Computed values

In3AlAs2Sb2 [Amm2], Hg substituting for In (site 2 of 2), 1 in 12 by HSE06 (remark: doubtful: it includes the strain energy of another functional's geometry) -> substitution energy 1.22 eV
C4HfMoZr2 [P-1], N substitutional on C (next to 2 Hf, 1 Mo and 3 Zr), 1 out of 16 by GGA-PBEsol -> substitution energy -1.97 eV
C2N4Si [Pn-3m], Ru substitutional on Si, 1 out of 8 by PET-OMat-S (machine-learned potential) -> substitution energy 5.76 eV
Ga4HgP4Se [Cm], Sn substitutional on P (site 1 of 4), 1 out of 12 by GGA-PBEsol -> substitution energy 1.56 eV